PBEsol+D3(BJ) run on CaZn3O4 (Amm2) finished: calculated band gap = 1.16 eV
LDA run on NiMg (Pm-3m) finished: volume = 13.2 A^3/atom